- MgFeTiO4 (P4_122): r2SCAN+U energy above hull 4 meV/atom, density 4.17 g/cm³